First-principles data

## (100) NiZnGa₄ surface (space group P4/mmm), ISPIN = 1
GGA-PBEsol results
electron work function: 4.27 eV

## (110) Heusler Co₂MnSi surface
r²SCAN results
electron work function: 4.71 eV

## LaIr3B2 (space group P6/mmm), (11-22) surface
r²SCAN results
electron work function: 3.56 eV

## (01-18) Ti₃Cr₄C₇ surface (space group R-3m), ISPIN = 1
GGA-PBEsol results
electron work function: 4.65 eV

## (11-1) Pt₃Si₂ surface (space group P2₁/m)
r²SCAN results
electron work function: 5.15 eV

## (102) ErPtGa₅ surface (space group P4/mmm)
r²SCAN results
electron work function: 4.17 eV

## (11-20) Sc₄Zr₂Tc₃Al₃ surface (space group P-3m1)
r²SCAN results
electron work function: 3.93 eV

## (0001) Rh₃Sn₂Bi surface (space group P-62m)
r²SCAN results
electron work function: 4.47 eV

## TaNbNi6 (space group P4/mmm), (110) surface, no spin
r²SCAN results
electron work function: 4.57 eV

## C11b NbSi2 (space group I4/mmm), (105) surface
r²SCAN results
electron work function: 4.35 eV
lab value: NbSi2 (P6222): work function 4.18 eV (298 K)

## (11-1) RhGa₆ surface (space group C2/c)
r²SCAN results
electron work function: 4.26 eV

## (11-20) ScZr₄Os₅ surface (space group R-3m)
r²SCAN results
electron work function: 4.34 eV

## (001) CsAu₃Ga₄ surface (space group P4/mmm)
r2SCAN+rVV10 results
electron work function: 1.57 eV

## (100) Sm₄TaN₅ surface (space group C2/m)
r²SCAN results
electron work function: 3.12 eV

## Ba4LaO4 (space group I4/m), (101) surface
r²SCAN results
electron work function: 2.36 eV

## (103) BaRh₂Sb₂ surface (space group I4/mmm)
r²SCAN results
electron work function: 3.61 eV

## (010) Ho₂Ni₃Si₅ surface (space group Ibam), ISPIN = 1
r²SCAN results
electron work function: 4.35 eV

## (01-15) Gd₂Ir₃Zn surface (space group R-3m)
r²SCAN results
electron work function: 3.67 eV

## Mo (space group Im-3m), (310) surface
r²SCAN results
electron work function: 3.84 eV
lab value: work function 4.13 eV ((310) face, relative to emitter average, field emission)

## (114) TiPd₃Pt₄ surface (space group I4/mmm)
r²SCAN results
electron work function: 5.23 eV

## DyPtAl (space group Pnma), (210) surface
r²SCAN results
electron work function: 3.69 eV

## PdHgAs (space group I4/mmm), (102) surface
GGA-PBEsol results
electron work function: 4.52 eV

## (112) ScTc₂SiC surface (space group Cmcm)
r²SCAN results
electron work function: 4.33 eV

## (110) NbGaSi surface (space group Fdd2)
r²SCAN results
electron work function: 4.40 eV

## FeCr2Te4 (space group C2/m), (20-1) surface
r²SCAN results
electron work function: 4.76 eV

## (0001) Ti₂Be₂C₃ surface (space group P6₃/mmc)
r²SCAN results
electron work function: 3.46 eV

## (110) B2 IrAl surface (space group Pm-3m)
r²SCAN results
electron work function: 5.10 eV

## Nb4SeS3 (space group P-6m2), (11-20) surface
GGA-PBEsol results
electron work function: 4.19 eV

## (01-12) Re₃B surface (space group R-3c)
r²SCAN results
electron work function: 4.56 eV

## (021) CuPt₃O₄ surface (space group Cmmm)
r2SCAN+rVV10 results
electron work function: 5.86 eV

## (221) cubic perovskite YRh₃B surface
r2SCAN+rVV10 results
electron work function: 4.19 eV

## Nb6N7 (space group R-3), (02-21) surface
GGA-PBEsol results
electron work function: 3.47 eV